Crystal, Space group, Case, Functional, Remark, Result
dissociation of Mo(NH3)(CO)5* into Mo(CO)5* and NH3* on Mo/N-terminated β-Mo2N(001), -, -, harmonic transition-state theory on r²SCAN+rVV10//rev-vdW-DF2, "the same calculation in rev-vdW-DF2 missed its lab check on barriers; the program warned about an electronic state; only an estimate, as no saddle converged; further bonds break past the saddle", "log10 of the backward rate constant in s⁻¹ (300 °C, per site at unit coverages) -4.4"
inverse spinel zinc orthostannate, "P4122, #91", Ar_i defect, HSE06, the carriers may be the host's own; a lower state may be missing; a further charge may be stable; this method missed its lab check, lowest stable charge 0.00 e
bixbyite indium sesquioxide, "Ia-3, #206", "F_i defect, total magnetic moment 1 μB for q = 0 and 0 μB for q = -1", HISS, "one vibration describes it poorly; the host also self-traps holes; from an extrapolated curve; such barriers missed their lab check, and real ones can be far lower", classical capture barrier from the configuration-coordinate curves (hole capture at charge -1) 0.00 eV; Marcus capture barrier (hole capture at charge -1) 0.00 eV
amorphous Ga-Zn oxide (Ga:Zn = 1:1), -, "O atom (bonded to 1 Ga and 2 Zn; 2.93 Å from the defect) at an O vacancy holding one H (charge +1; as H on metal; the missing O was bonded to 1 Ga and 2 Zn; nearest metals Zn at 2.0 Å, Ga at 2.1 Å, Zn at 2.3 Å, Ga at 2.9 Å and Ga at 3.2 Å)", HSE06 on r²SCAN geometries, such values missed their lab check; a learned potential made the glass, quadrupole coupling C_Q of ¹⁷O 5.46 MHz
"pristine tetragonal W2N (001), isostructural with β-Mo2N", -, "ordered monolayer of the amine C4H11N (R-NH2 → RNH2*, R = butyl), molecules packed at 5.46 per nm², 1 to a cell", optB88-vdW on rev-vdW-DF2 geometries, "not checked against measurements; the uncoated surface has a lower, rebuilt form", "reaction energy per molecule (from the uncoated surface and the gas, negative if favourable) -1.68 eV"
an N dangling bond (backed by two Si and one Ga) near the interface of Si3N4 on the polar faces of Al0.25Ga0.75N, -, "1.4 Å into the amorphous Si3N4 from interface 1, the metal face, (0001), of Al0.25Ga0.75N against Si3N4, total charge 0, reaction: N-H + H′2 → N-H′ + HH′", HSE06, one path at one site in one model; not checked against measurements, energy of the initial state relative to the neutral passivated site alone and H2 in the gas 0.51 eV; energy of the transition state relative to the neutral passivated site alone and H2 in the gas 2.26 eV; energy of the final state relative to the neutral passivated site alone and H2 in the gas 0.51 eV
an extra Hf atom in amorphous W4N, -, "relaxed from the largest voids, mean over sites", RPBE on r²SCAN geometries, not checked against measurements; a learned potential made the glass; the glass settled further at some sites, solution energy (against bulk Hf) -0.03 eV
single Au adatom on clean InAs(110), -, -, PBEsol, "the same calculation in r2SCAN+rVV10 missed its lab check on barriers; the search for paths was incomplete; the adatom is metastable, as it's lower once it enters or rearranges the surface; the saddle lies beneath the surface", hopping diffusion barrier in the second easiest direction 0.663 eV